First-principles data

compound & symmetry & functional & remark & result \\
\hline
IrRuNb$_6$ & Pm$\bar{3}$, #200 & r²SCAN & metallic, and in good metals electrons carry most of the heat & ratio of bulk modulus to shear modulus 2.25; longitudinal sound velocity 5.91 km s⁻¹; shear sound velocity 3.12 km s⁻¹; average speed of sound 3.49 km s⁻¹; T$_{Debye}$ 404 K; minimum lattice contribution to the thermal conductivity 1.0 W/(m·K) \\
C8H22CeCl3O3 & P-1 & r2SCAN+rVV10 & - & valence band edge splitting ΔE$_v$ between spin channels 2.60 eV; spin splitting between the conduction band edges 0.82 eV \\
GaPd$_6$Se$_2$ & I4mm, #107 & r²SCAN & - & volume 17.1 Å³ per atom \\
FeSr$_2$Ge$_2$O$_7$ & P2$_1$2$_1$2, #18 & r2SCAN+U & - & energy above the ground-state hull 0.0 meV per atom; calculated density 4.48 g cm⁻³ \\
PuSc$_2$FeO$_8$ & Cmmm, #65 & r2SCAN+U & - & formation energy -2.85 eV per atom \\
Tl3Y3HfS8 & R-3m & r2SCAN+rVV10 & - & magnitude of the Hf quadrupole coupling constant 66.1 MHz; highest Hf NQR frequency 14.2 MHz \\
Mg4Au3Ga & P4/mmm & r²SCAN & - & ⟨V$_{Bader}$⟩(Mg) 5.9 Å3; ⟨V$_{Bader}$⟩(Au) 30.0 Å3; ⟨V$_{Bader}$⟩(Ga) 28.7 Å3 \\
Zn$_2$Ir$_2$CoMnTa$_2$ & P$\bar{4}$m2, #115 & r²SCAN & - & imaginary part of the dielectric constant due to interband transitions at 3 eV 21; imaginary part of the dielectric constant due to interband transitions at 5 eV 12 \\
C$_{24}$H$_{24}$N$_2$O$_2$ & P$\bar{1}$, #2 & r2SCAN+rVV10 & - & magnitude of the N quadrupole coupling constant 4.04 MHz; highest N NQR frequency 3.06 MHz \\
BaPdZn3 & Cmcm & r²SCAN & - & Re ε$_r$ at 633 nm wavelength -8.3; absorptive part ε$_2$ of the complex permittivity for 633 nm light 18 \\
Fe$_5$P$_6$TeO$_{24}$ & P1, #1 & r2SCAN+U & - & energy above the ground-state hull 62 meV per atom; calculated density 3.64 g cm⁻³; spin-orbit-corrected formation energy per atom -2.079 eV per atom \\
ZnHf$_4$C$_2$N & R$\bar{3}$m, #166 & r²SCAN & - & imaginary part of the dielectric constant due to interband transitions at 3 eV 14; imaginary part of the dielectric constant due to interband transitions at 5 eV 8.0 \\
ReWTi & Cmcm, #63 & r²SCAN & - & mean Bader effective charge Q$_B$ of Ti 1.37 e; mean Bader effective charge Q$_B$ of W -0.10 e; mean Bader effective charge Q$_B$ of Re -1.27 e \\
C$_{16}$H$_{12}$CdN$_6$O$_4$ & C2/c, #15 & r2SCAN+rVV10 & - & N–H nearest-neighbor distance 1.03 Å; C–H nearest-neighbor distance 1.08 Å; C–O nearest-neighbor distance 1.25 Å; C–N nearest-neighbor distance 1.31 Å; minimum C–C interatomic distance 1.38 Å; Cd–O nearest-neighbor distance 2.26 Å \\
Re$_2$Mo$_2$NiS$_8$ & Imm2, #44 & HSE & - & calculated direct gap E$_g$^dir 1.65 eV; calculated energy gap including spin-orbit interaction 1.57 eV \\
Rb3Y3HfSe8 & R-3m & HSE & - & calculated band gap 2.35 eV \\